DFT results

PET-OMat-S (machine-learned potential) predicts that hexagonal Bi1 Rb1 Zn1 (P-6m2, no. 187) has an elastic constant C44 of 6.20 GPa, a Poisson's ratio (Hill average) of 0.229, a longitudinal speed of sound in a polycrystal of 2.546 km/s, a transverse speed of sound in a polycrystal of 1.509 km/s and an elastic Debye temperature of 147.7 K.
DFT (r2SCAN) gives trigonal C2 In2 V1 Zr3 (P3m1, no. 156) an energy of formation of -0.7 eV/atom.
DFT (r2SCAN) gives orthorhombic Al7 Ga1 N8 (Cmmm, no. 65) (ε$_{biax}$ = -2% in the (001) plane) an energy relative to the unstrained cell of 15.81 meV/atom and a mean in-plane stress, positive in tension of -15.29 GPa.
DFT (PBEsol) predicts that tetragonal Ag1 Al2 Na1 S4 (I-4, no. 82) (+2% (001) biaxial strain, out-of-plane dimension fixed) has a calculated band gap of 2.1 eV.